Within GGA-PBEsol, a slab model of the (010) surface of AlO₃Sc (about 8 Å thick (on the ordered crystal's own axes)) is found to have an ionization energy of 5.46 eV.
Se_P (site 1 of 3) in AsIn₆N₂P₃ in P3m1 (1 in 9) was studied in r²SCAN, where its energy of substitution equals -0.62 eV.
Bi substituting for Cu in CuMnBr6 in C2/m (1 in 4) was studied in rVV10, where its a-axis lattice constant equals 6.422 Å, its b equals 11.05 Å, its lattice parameter c equals 6.425 Å, its mean dopant–neighbour distance over the 4 closest atoms equals 2.887 Å and its change in average atomic volume equals 6.025 %.
Within r²SCAN, the CoMoRu₄ (112̄0) surface in P6̄m2 (8.1 Å film) is found to have a mean nearest-neighbour distance of 2.536 Å, a film thickness measured between the outermost atomic centers of 6.772 Å and a minimum distance between any two atoms of 2.392 Å.
An isolated sheet of AlGeTe₃ in Cmc2₁ (2 layers) was studied in vdW-DF2, where its work function φ equals 5.41 eV.
Neutral V_I (site 3 of 3) in I₅In₄Tl in R3̄m (30-atom cell) was studied in r²SCAN, where its calculated widest DOS gap near the Fermi level E_F equals 1.425 eV and its calculated HOMO-LUMO energy gap ΔE_HL equals 0.000 eV.
Within HSE, the (100) surface of SrMnPdAs2 in I-4m2 (4.2 Å film) is found to have a work function φ of 4.73 eV.
GdPt2Ge2 in P4/nmm was studied in PET-OMat-S (machine-learned potential), where its lowest optical-branch frequency at the BZ center (negative for an imaginary mode) equals 46.69 cm-1.
Neutral V_Se (site 3 of 3) in GeSSe₃Sn in C2/m (24-atom cell) was studied in r2SCAN+D3(BJ), where its average outward displacement of the defect's nearest neighbors equals 0.110 Å and its maximum host-atom displacement equals 0.365 Å.
Within r²SCAN, neutral Auᵢ in Au₄Hf₂Sn₄Zr in I4̄2m (33-atom cell) is found to have a calculated HOMO-LUMO energy gap ΔE_HL of 0.000 eV.
Within r²SCAN, neutral Baᵢ in BaPPd in P6̄m2 (24-atom cell, from the pure elements) is found to have an energy of formation of 2.47 eV.
Within LDA, the CuHfS₃Tl (110) surface in Cmcm (7.1 Å film) (remark: doubtful: it includes the strain energy of another functional's geometry) is found to have a surface formation energy of 0.70 J/m².
C₃La₅Se₃Y in Cm was studied in HSE, where its CBM effective mass equals 0.36 m₀.
Within GGA-PBEsol, MnNi₃Zn₂ in P3̄m1 (remark: without LO-TO splitting) is found to have a highest optical phonon frequency at Γ of 267 cm-1.
Fe2Co in I4/mmm was studied in r²SCAN, where its density of electronic states g(E) within roughly 0.4 eV on either side of the Fermi level equals 0.373 states/eV per atom, its spin polarization ratio near the Fermi energy equals -31.12 % and its largest atomic spin magnetic moment equals 2.950 μ_B.
the Au₂InNi (100) surface in I4/mmm (6.1 Å film) was studied in BEEF-vdW, where its work function φ equals 4.91 eV.
Within r2SCAN+rVV10, Zn_Co in CoSi₂Zr₆ in P31m (1 in 6) is found to have a density of electronic states g(E) within roughly 0.4 eV on either side of the Fermi level of 0.962 states/eV per atom.
Within GGA-PBEsol, Zn_Ge in GeO₅Y₂ in C2/c (1 in 4) is found to have a net spin magnetisation per cell of 2 μ_B and a largest atomic spin magnetic moment of 0.395 μ_B.
Within HISS, the Cu₂Sn₃ (0001) surface in R3̄c (5.2 Å film) is found to have a calculated energy gap of 0.00 eV.
The (100) surface of TaMo2Si6 in C2/m (5.9 Å film) was studied in vdW-DF3-opt1, where its work function φ equals 5.07 eV.
the AsPtSb (110) surface in P2₁/c (8.8 Å film) was studied in r2SCAN+SOC, where its work function φ equals 4.61 eV.
Within MS0, a neutral H interstitial in Ta2RuCoSi2 in R-3m (24-atom cell) is found to have a density of electronic states g(E) within roughly 0.4 eV on either side of the Fermi level of 0.578 states/eV per atom.
L12 Fe3Ni in Pm-3m was studied in GGA-PBEsol, where its volume per atom equals 10.7 Å³ per atom.
Ge substituting for C in Al4CO4 in Cmc21 (1 in 6) was studied in GGA-PBEsol, where its energy of substitution equals 2.51 eV.
CoCuLaP₂ in I4̄m2 was studied in PBEsol+DMFT, where its largest screened d-shell local moment in the paramagnetic phase equals 0.237 μ_B, its maximum equal-time d-shell moment equals 1.389 μ_B and its quasiparticle mass enhancement factor m*/m_b equals 1.239.
Mg_Zn in TaTi₂Zn₆ in P6/mmm (1 in 18) was studied in HSE, where its density of electronic states g(E) within roughly 0.4 eV on either side of the Fermi level equals 0.451 states/eV per atom.
Within MS1, an isolated sheet of F₄Pd in Cmce (1 layer) is found to have a density of electronic states g(E) within roughly 0.2 eV on either side of the Fermi level of 0.403 states/eV per atom.
Within BEEF-vdW, a slab model of the (010) surface of CoFeSi (about 7 Å thick) is found to have a density of electronic states g(E) within roughly 0.2 eV on either side of the Fermi level of 0.789 states/eV per atom, a spin polarization ratio near the Fermi energy of -32.83 % and a largest atomic spin magnetic moment of 2.451 μ_B.
Ag_Ti in α-PbO2-type O₂Ti (1 in 8) was studied in mBEEF, where its net spin magnetisation per cell equals 1.001 μ_B and its largest atomic spin magnetic moment equals 0.337 μ_B.
Within GGA-PBEsol, Co₂Mo in Cmcm is found to have an a-axis lattice constant of 2.589 Å, a b of 13.21 Å, a lattice parameter c of 4.081 Å, a mass per unit volume of 10.17 g/cc, a mean nearest-neighbour distance of 2.513 Å and a minimum distance between any two atoms of 2.508 Å.
Within HISS, Cu_Sn in SnTi₃ in Pm3̄m (1 in 8) is found to have a density of electronic states g(E) within roughly 0.4 eV on either side of the Fermi level of 0.819 states/eV per atom.
Si_In in ordered Sc₀.₇₅In₀.₂₅N in I4/mmm (1 in 4) was studied in r²SCAN, where its a-axis lattice constant equals 4.507 Å, its lattice parameter c equals 9.074 Å, its mean dopant–neighbour distance over the 6 closest atoms equals 2.104 Å and its change in average atomic volume equals -2.308 %.